{"formula": "AsLiSn", "sg": "R-3m, rhombohedral", "xc": "DFT-LDA", "remark": "without LO-TO splitting", "highest optical phonon frequency at Γ [1/cm]": 356}